Computed values

Compound; Symmetry; Theory; Result
ZnInAsTe; Pmn2_1; r²SCAN+rVV10; "shallow-donor binding energy in the hydrogenic effective-mass approximation 5.2 meV; effective Bohr radius of a hydrogenic donor 108.4 Å; static permittivity εs in the screened Coulomb potential of a point charge 12.7"
IrSi2; Cmce; DFT-r2SCAN; atomic volume 14.7 A^3/atom